Calculated properties

* zeolitic GeO₂ (IZA code LAU) under 1 bar at 202 K, single-component Kr: VASP (PBE-TS) intracrystalline diffusion barrier 13.6 RT, log₁₀ of Henry's constant KH in mmol/(g·bar) 2.67